Simulation summary

crystal  space group  theory  calculated direct band gap [eV]
TiTlLiF6  P312  HSE06  5.345